DFT results

Crystal  Symmetry  Case  Functional  Remark  Result
CsCl-type NiAl Σ75 (3 -4 0)/(2 -11 10) asymmetric grain boundary (θ = 52.2°) with C solute atoms  -  lowest-lying configuration found, 3.25 solute atoms nm⁻²  LAK + Landauer transport  the same calculation in r2SCAN missed its lab check on pure metals' clean boundaries; the solute changed the boundary's structure; may not be converged  additional specific resistance due to the solute 0.098 fΩ m²; RA product 0.876 fΩ m²; average reflection probability R for electrons incident from the (3 -4 0) grain 47.1 %; average reflection probability R for electrons incident from the (2 -11 10) grain 47.7 %; Landauer conductance divided by cross-sectional area 0.5415 ×10¹⁵ S/m²
non-crystalline SiO2 with 4.1 surface OH groups per square nanometer  -  tetrakis(ethylmethylamido)hafnium adsorbed on a full inhibitor layer of (dimethylamino)trimethylsilane (bound by SiMe3(NMe2) + H* → SiC3H9* + C2H7N; 2.8 per nm²), less one molecule per cell,, supercell area of 1.45 nm²  r2SCAN+rVV10  not checked against measurements; one patch of a glass that a learned potential made; the slab has a lower form  molecular ΔE_ads (negative for binding) -0.82 eV
gaseous SO  -  name: sulfur monoxide  ωB97M-V//ωB97X-D3(BJ)  -  cation relaxation energy (E_relaxed − E_neutral geometry) -0.15 eV; negative-ion energy change on relaxing from the neutral's geometry -0.16 eV
an isolated pair of neutral Ar and Ca atoms  -  lowest electronic state found, relative to the separate atoms  scalar-relativistic PBE0  not checked against measurements  V(r = 3 Å) 0.259 eV; V(r = 3.25 Å) 0.160 eV; V(r = 3.5 Å) 0.094 eV; V(r = 3.75 Å) 0.050 eV; V(r = 4 Å) 0.023 eV
zinc-blende SiGe  F-43m  vacancy of Si next to interstitial F, an ordered alloy, net spin 2 μB at charge -1 and 1 μB at charge -2  HSE06 hybrid DFT  the same atoms are lower as another defect; the spin is unsure  (-1/-2) level relative to the valence band maximum 1.02 eV; (-1/-2) level's depth below the conduction band minimum 0.07 eV
tantalum nitride  P-6m2, hexagonal  isolated 1.3 nm thick (0001) slab, 9-layer slab, Ta-terminated on both sides  r2SCAN meta-GGA  not checked against measurements; magnetic here, unlike the bulk, perhaps spuriously  energy ΔE above the bulk crystal at T = 0 K with Ta metal as the reservoir for atoms in excess of stoichiometry 0.346 eV atom⁻¹; excess energy normalised by nominal surface area (T = 0 K, extra atoms referred to tantalum metal) 3.34 J/m^2
non-crystalline HfO2 with 6.7 surface OH groups per square nanometer  -  reaction O-H* + HfCp2Me2 → O-Hf(C5H5)Me2* + CpH (HfCp2Me2 = bis(cyclopentadienyl)dimethylhafnium) at a full inhibitor layer of (dimethylamino)trimethylsilane (bound by SiMe3(NMe2) + H* → SiC3H9* + C2H7N; 2.5 per nm²), less one molecule per cell,, supercell area of 1.19 nm²  HSE06-D3(BJ)//r2SCAN+rVV10  not checked against measurements; one patch of a glass that a learned potential made  reaction energy before product desorption, relative to the separated reactants -1.34 eV; reaction energy including product desorption, relative to the separated reactants -0.90 eV
MoOCl4(ads) → MoOCl3(ads) + Cl(ads) on Mo(110) at an O precoverage of 5.3 nm⁻²  -  A = 1.12 nm²  optB88-vdW//rev-vdW-DF2  the same calculation in rev-vdW-DF2 missed its lab check on clean surfaces' barriers; the layer rearranges into a higher form than its reference, and a lower one may exist  transition-state energy referenced to the vapor-phase reactant -4.81 eV